Computed values

Within HSE06-D3//r2SCAN+rVV10, CO on an a-SiO$_{2}$ surface with an OH density of 4.1 nm⁻² (coverage 0.69 per nm², intact) (remark: the same calculation in r2SCAN+rVV10 missed its lab check; one small patch, and a learned potential made the glass; the surface is metastable, as it has a lower form) is found to have an adsorbate binding energy E$_{b}$ (more negative = stronger binding) of -0.36 eV.

HBr at the CH$_{3}$-terminated Si(111) surface, one CH$_{3}$ per topmost Si (coverage 0.87 per nm², intact) was studied in ωB97M-V//r2SCAN+rVV10 (remark: not checked against measurements), where its adsorbate binding energy E$_{b}$ (more negative = stronger binding) equals -0.14 eV.